DFT results

[PET-OMat-S (machine-learned potential)] BST50 (BaSrTi2O6) (P4/mmm, no. 123), +1.5% biaxial strain in the (100) plane, other dimensions held: E_strained − E_unstrained = 6.580 meV per atom, average in-plane stress (tensile positive) = 5.316 GPa
[GGA-PBEsol] Ti2SiGe (C2/m): lowest optical-branch frequency at the BZ center (negative for an imaginary mode) = 44.68 cm^-1
[GGA-PBEsol] Nb2Ti6Si7Ge (Pmmm), +2.25% shear strain between [100] and [010]: D(E) averaged from about 0.4 eV below to about 0.4 eV above EF = 0.601 states/eV per atom, E_strained − E_unstrained = 1.735 meV per atom, shear stress τ = 1.728 GPa
[GGA-PBEsol] InSbSTe2, sheet, on the lattice of BiSbSTe2 (remark: doubtful): ionisation energy = 4.77 eV
[GGA-PBE] GeSi5N8 (I-4), +1.5% biaxial strain in the (100) plane: V/N = 10.2 Å³ per atom
[GGA-PBEsol] Ni3Pt3Mn2 (P4mm, no. 99), +3% uniaxial strain along [100]: c lattice constant = 7.150 angstrom, theoretical density = 14.07 g/cm^3, average nearest-neighbour interatomic distance = 2.510 angstrom, distance from manganese to the closest atom in its first coordination shell = 2.451 angstrom, maximum first-shell Mn–neighbour separation r_max = 2.784 angstrom, mean lateral strain ε_lat = -1.080 %
[GGA-PBE] R8 Si (R-3), +1% biaxial strain in the (0001) plane: E_strained − E_unstrained = 2.164 meV per atom, average in-plane stress (tensile positive) = 1.891 GPa
[GGA-PBEsol] α-quartz silica, -1% biaxial strain in the (0001) plane: relative change in the (0001) interplanar spacing = 0.205 %